Calculated properties

compound	symmetry	system	theory	remark	A(¹¹B) principal value (smallest in magnitude) [MHz]	middle ¹¹B hyperfine tensor eigenvalue (ordered by magnitude) [MHz]	boron-11 HFC principal value (largest in magnitude) [MHz]	core-polarization contribution to the ¹¹B isotropic hyperfine coupling constant [MHz]
c-boron nitride	-	V$_{B}$, charge 0, spin 3/2, about Td symmetry, nucleus: B with 4 N at 1.56 Å, 2.88 Å from the atom with the most spin, mean of 12 alike	DFT-HSE06	in a test radical the isotropic part was over 25% off the all-electron value	-0.11	-0.99	-1.08	0.08
3C-SiC	F-43m	B on C's site, 3C polytype, charge +1, spin 1, about C3v symmetry, nucleus: B with 4 Si at 1.93 to 2.02 Å, part of the defect and with the most spin	DFT-HSE06	the ground state is unsure; in a test radical the isotropic part was over 25% off the all-electron value	16.5	16.5	-17.4	-29.6
diamond cubic silicon	Fd$\bar{3}$m	Mn$_{i}$-B$_{Si}$ associate, charge +1, spin 5/2, about C3v symmetry, nucleus: B with 4 Si at 2.09 to 2.18 Å and 1 Mn at 2.21 Å, part of the defect, 2.21 Å from the atom with the most spin	DFT-HSE06	in a test radical the isotropic part was over 25% off the all-electron value	-4.15	-6.80	-6.80	-0.89